DFT results

formula  symmetry  functional  result
AsInTe3  P3m1  r2SCAN+rVV10  net magnetization 0.00 μ_B/atom
FeMg14O32Si8Sn  P-1  r2SCAN+U  density ρ 3.48 g/cm3; energy above the convex hull of competing phases 49 meV/atom